DFT results

We ran PBEsol ΔSCF on r²SCAN+rVV10 geometries on an F atom (bonded to Al of the surface; F-surface Al 1.69 Å; one of 2 alike) of reacted SF6 (split into F3S (on N) and 3 × F (on Al)) on clean (10-10) surface of AlN (adsorbed at an areal density of 1.08/nm²) (remark: not checked against measurements; other products may be lower) and found that its EB(F 1s) − EB(F 1s, F bonded to S in SF6 gas) is -5.03 eV. When a Zn atom (bonded to 4 O; 2.51 Å from the defect) at interstitial H (charge +1; as a hydroxyl; nearest metals Zn at 2.5 Å, In at 2.6 Å, Ga at 2.6 Å, In at 2.7 Å and In at 3.0 Å) in amorphous In-Ga-Zn oxide (In:Ga:Zn = 4:1:1) is calculated with r²SCAN (remark: such values missed their lab check; a learned potential made the glass), the nuclear quadrupole coupling constant C_Q of ⁶⁷Zn is 21.0 MHz and the η (EFG) is 0.76. We ran r²SCAN on an O atom (bonded to 2 Ga and 1 Zn at 1.83 to 1.92 Å) in amorphous In-Ga-Zn oxide (In:Ga:Zn = 1:4:1) (defect-free, quenched sample 1) (remark: such values missed their lab check; a learned potential made the glass) and found that its oxygen-17 quadrupolar coupling C_Q is 4.84 MHz and its η (EFG) is 0.63. When the aqueous equilibrium [SiF2(OH)3]⁻ ⇌ [SiO2F2]²⁻ + H2O + H⁺ is calculated with LC-ωPBE-D3(BJ)/SMD//B3LYP-D4 with no outer waters and a literature proton hydration energy (remark: the same calculation in ωB97M-V/SMD missed its lab check; the method's mean absolute error on like measurements is 4.1 log units), the acidity constant pK_a at 25 °C is 26.0. We ran RPBE-D3//r²SCAN+rVV10 on SiH4 on OH/H-terminated GaAs(110), one OH per top Ga and one H per top As (associative (non-dissociative) adsorption at 0.74 nm⁻²) (remark: not checked against measurements; the surface is metastable, as it has a lower form) and found that its ΔE_ads (negative means binding) is -0.22 eV. We ran r²SCAN+rVV10 on polar orthorhombic (Pca21) HfO2 with Ba on 3.12% of the cation sites and compensating vacancies on 1.56% of the O sites ((111) film at -3% biaxial strain, one quasi-random Hf31BaO63 cell, uniform polarization reversal with oxygen crossing the cation planes, through Pbcm) and found that its mean displacement of the anion sublattice relative to the cation sublattice is 0.612 angstrom and its effective charge of an anion over its travel is -2.05 e. We ran scalar-relativistic r²SCAN on an isolated pair of neutral Sr and Cd atoms (lowest electronic state found, positive if the Cd end is positive) and found that its dipole moment function μ(R) at R = 0.3 Å is 1.31 D, its dipole moment function μ(R) at R = 0.35 Å is -3.12 D, its dipole moment function μ(R) at R = 0.4 Å is 1.70 D, its dipole moment function μ(R) at R = 0.45 Å is -3.01 D, its dipole moment function μ(R) at R = 0.5 Å is -1.62 D and its dipole moment function μ(R) at R = 0.6 Å is -3.88 D. When H-covered Ni(100) at a coverage of 8.3 H atoms/nm², starting from the clean surface (simulation cell with a 0.96 nm² cross-section parallel to the surface) is calculated with RPBE//r²SCAN+rVV10 (remark: its electronic state is in doubt; r2SCAN+rVV10 missed its lab check on level shifts), the vacuum level relative to the Fermi level is 4.86 eV and the modification-induced work function change, ΔΦ is 0.08 eV.